First-principles data

interstitial hydrogen near the HfO2/Ge(001) heterointerface, 0.2 Å into the Ge from interface 1, the upper (001) face of Ge against HfO2, bonded to 1 O at charge +1, bonded to 1 O at charge -1 by hybrid DFT (HSE06) (remark: one site in one model) => total spin moment in charge state +1 0.00 μ_B, H–O bond length, the shortest bond of the H atom, in charge state +1 0.964 Å, atomic charge of H in the intrinsic atomic orbital basis, charge state +1 0.38 e
amorphous In-Ga-Zn-O (In:Ga:Zn = 1:3:2), Ga atom (bonded to 4 O; 3.71 Å from the defect) at interstitial H (charge +1; as a hydroxyl; nearest metals Ga at 2.4 Å, Zn at 2.6 Å, In at 3.0 Å, Ga at 3.1 Å and Zn at 3.3 Å) by DFT (r2SCAN) (remark: such values missed their lab check; a learned potential made the glass) => C_Q(⁷¹Ga) -15.4 MHz, electric-field-gradient (EFG) asymmetry η 0.67